Calculated properties

## TiN(100) (clean surface), reaction MoCl5 → MoCl4* + Cl* at a full inhibitor layer of 1,2,4-triazole (bound by triazole → C2H2N3* + ½ H2; 5.6 per nm²), surface cell area 1.78 nm²
r2SCAN+rVV10 results
remark: its electronic state is in doubt
reacting Mo-Cl distance at the transition state: 4.40 Å
reacting Cl-Ti distance at the transition state: 4.24 Å

## silicon (100)-(2×1) with a single hydrogen on each dimer atom, etch step (*Si)2(*SiH)SiF + HF(g) → (*Si)2SiF2 + *SiH2 (HF breaking the Si-Si dimer bond; biaxially strained by -2%), 1.14 nm² supercell
r2SCAN+rVV10 results
remark: this method missed its lab check on barriers
energy barrier from the adsorbed state: 1.47 eV
transition-state energy relative to the separated reactants: 1.09 eV
E<sub>a</sub>,rev: 2.61 eV